## [NiI(H2O)5]+ in water, six-coordinate octahedral, total spin 1
B3LYP-D4/C-PCM with no outer waters results
Ni–I bond length: 2.752 angstrom
shortest Ni–OH2 bond length: 2.094 angstrom
largest Ni–Ow bond distance: 2.113 angstrom

## the gas-phase dissociative electron attachment e⁻ + TaCl2Br2 → TaCl2Br⁻ + Br
CCSD(T)//ωB97X-D3(BJ) results
remark: not checked against measurements
0 K thermochemical limit for the reaction: 2.21 eV